Simulation summary

With HSE06, we obtain for CaCo2O10P2 in Fddd, no. 70 a computed band gap of 1.10 eV.
With r2SCAN+rVV10, we obtain for C13H15NO3 in P-1, no. 2 an electron occupation of the 2p subshell per nitrogen atom of 3.6 and a nitrogen 2p band centre (filled states only, valence band top at zero) of -5.98 eV.
Calculations on niobium oxynitride in P21/m, no. 11 with r2SCAN yield an electron density-of-states effective mass of 0.67 m₀, an effective DOS N_c (T = 300 K) of 1.4e+19 cm^-3, an energy distance from the lowest conduction band to the next of 1.38 eV, a hole effective mass m_h* of 1.3 m₀, a m_dh* of 2.0 m₀ and a VB effective density of states at room temperature of 7.1e+19 cm^-3.
With r2SCAN, we obtain for CoFe3Ta2 in R-3m, no. 166 a shortest Fe–Fe distance of 2.39 angstrom, a Fe–Co nearest-neighbor distance of 2.43 angstrom and a Ta–Co nearest-neighbor distance of 2.80 angstrom.